| compound | symmetry | method | refractive index at 589 nm (at 48° from c) | refractive index at 589 nm (at 49° from b) | refractive index at 589 nm (at 22° from a) |
|---|---|---|---|---|---|
| triclinic C14H15FN2O2S | P-1 | r2SCAN+rVV10 shifted to the HSE06 gap | 1.72 | 1.85 | 1.92 |